DFT results

* the aqueous equilibrium [Hf(OH)4(H2O)2] + C2H5NO2 ⇌ [Hf(C2H4NO2)(OH)3(H2O)2] + H2O, ligand, in any protonation state: acetohydroxamate: ωB97M-V/SMD//B3LYP-D4 with 12 explicit outer waters (remark: not checked against measurements, and ωB97M-V/SMD's mean absolute error on binding constants is 1.8 log units) log10(K_eq) at T = 25 °C 7.9, ΔG° of reaction at 25 °C -44.9 kJ mol⁻¹
* pristine TiN(100), reaction [C6H6N]* + MoCp2H2 → H* + [C6H6N]MoH(C5H5)2 (MoCp2H2 = bis(cyclopentadienyl)dihydridomolybdenum) at a full inhibitor layer of aniline (bound by aniline → C6H6N* + ½ H2; 4.5 per nm²), in-plane cell area 1.78 nm², pressure of the gas 10 Pa: transition-state theory on optB88-vdW//r²SCAN+rVV10 (remark: not checked against measurements; from a constrained structure, not a true saddle; its electronic state is in doubt; the final products' energy is unknown; with estimated vibrations) log10(r_net / s⁻¹) per site at 150 °C, competing reactions neglected -53.8, log10(r_net / s⁻¹) per site at 250 °C, competing reactions neglected -43.7, log10(r_net / s⁻¹) per site at 350 °C, competing reactions neglected -36.8
* substitutional Cu on Ni sites at the (011) twin boundary of MnP-type NiSi, solute concentration at the boundary of 1 atom/0.66 nm²: r²SCAN (remark: not checked against measurements) min E_seg vs. substitutional solute in bulk NiSi (E_seg < 0: segregation favored) -0.30 eV
* surface reaction HCl(ads) → Cl(ads) + H(ads) on Al-terminated Al3Ti(110): harmonic transition-state theory on r²SCAN+rVV10//rev-vdW-DF2 (remark: the same calculation in rev-vdW-DF2 missed its lab check on barriers) log10(k_f/s⁻¹) at 200 °C 10.7, log10(k_f/s⁻¹) at 300 °C 10.9, log10(k_f/s⁻¹) at 400 °C 11.0, log₁₀(k_−1/s⁻¹), reverse step, per site with θ = 1 for each reacting adsorbate, T = 300 °C 0.0, log10 of the reactive sticking coefficient at 300 °C -0.9
* a-GaZnO (Ga:Zn = 1:5), O atom (bonded to 1 Ga and 2 Zn; 3.47 Å from the defect) at interstitial H (charge +1; as a hydroxyl; nearest metals Zn at 2.6 Å, Zn at 2.7 Å, Zn at 2.8 Å, Zn at 3.0 Å and Zn at 3.0 Å): r²SCAN (remark: not checked against measurements; a learned potential made the glass; includes a lasting rearrangement of the glass; without the cell's charged background, about 0.2 eV higher per unit of positive charge; with the core hole its sign may differ) initial-state ΔBE(O 1s) vs. the O mean in the defect-free film -0.89 eV, initial-state ΔBE(O 1s) vs. the same atom without the defect -0.03 eV
* gas-phase reaction YCl3(NH3) → YCl3 + NH3: a collision-limit estimate on PBE0-D3(BJ) (remark: not checked against measurements) log10 of the upper-bound first-order rate constant (s⁻¹) in the high-pressure limit at 200 °C 1.3, log10 of the upper-bound first-order rate constant (s⁻¹) in the high-pressure limit at 300 °C 4.0, log10 of the upper-bound first-order rate constant (s⁻¹) in the high-pressure limit at 400 °C 6.0
* gas-phase reaction MoCl5(PH3) → MoCl5 + PH3: a collision-limit estimate on PBE0-D3(BJ) (remark: not checked against measurements) log10 of the upper-bound first-order rate constant (s⁻¹) in the high-pressure limit at 200 °C 9.2, log10 of the upper-bound first-order rate constant (s⁻¹) in the high-pressure limit at 300 °C 10.5, log10 of the upper-bound first-order rate constant (s⁻¹) in the high-pressure limit at 400 °C 11.4
* amorphous In-Ga-Zn oxide (In:Ga:Zn = 2:2:1), O atom (bonded to 3 In and 1 Zn; 3.38 Å from the defect) at interstitial H (charge -1; as a hydroxyl; nearest metals In at 2.5 Å, In at 2.7 Å, Ga at 2.8 Å, In at 2.8 Å and In at 2.9 Å): LAK on r²SCAN geometries (remark: such values missed their lab check; a learned potential made the glass; metals trap two of the electrons, and in HSE06 such forms are almost never as stable as charge +1) ¹⁷O quadrupole coupling constant (C_Q) -2.11 MHz
* gas-phase reaction TeHEt → TeH2 + C2H4: transition-state theory on r²SCAN-D4//PBE0-D3(BJ) (remark: not checked against measurements) log10 of the high-pressure-limit unimolecular rate constant k∞ in s⁻¹ at 200 °C -6.4, log10 of the high-pressure-limit unimolecular rate constant k∞ in s⁻¹ at 300 °C -2.8, log10 of the high-pressure-limit unimolecular rate constant k∞ in s⁻¹ at 400 °C -0.2
* Zr2Cd (space group I4/mmm), r2SCAN structure: r²SCAN + SOC + Boltzmann transport with a constant mean free path (remark: the same calculation in r2SCAN missed its lab check) apparent charge-carrier density from the modulus of the mean Hall constant at 295 K 2.19 ×10²² cm⁻³, carrier Hall mobility normalised to a mean free path of 1 nm at 295 K 2.19 cm²/(V s)
* the product complex of the gas-phase ligand exchange ScCl3 + SiH2I2 → ScCl2I + SiH2ClI, singlet: ωB97X-D3(BJ) Sc-Cl bond length (bond that breaks during the reaction) 2.57 Å, Sc–Cl Mayer BO (bond cleaved in the reaction) 0.42, Si-I bond length (bond that breaks during the reaction) 3.68 Å, Si–I Mayer BO (bond cleaved in the reaction) 0.07, Sc-I internuclear distance for the bond formed in going from reactants to products 2.64 Å, Mayer bond order of the Sc–I bond formed in the reaction 1.04
* bare alpha-Al2O3 (0001), surface O atom (bonded to 3 Al, and to Zr of the adsorbate; 0.1 Å below the adsorbate-free surface's top heavy atom; O-Al 1.82 to 2.02 Å, O-adsorbate Zr 2.14 Å; one of 2 alike) beside intact adsorbed ZrCl4, adsorption density 0.73 nm⁻²: r²SCAN ΔSCF on r²SCAN+rVV10 geometries (remark: its lab check passed, but had no case like this) O 1s XPS binding energy referred to the vacuum level of the surface before adsorption and calibrated to a single measured peak 536.41 eV, O 1s CLS relative to the substrate component 1.07 eV, initial-state contribution to the substrate-referenced oxygen 1s binding-energy shift 1.25 eV, screening component of the substrate-referenced oxygen 1s binding-energy shift -0.18 eV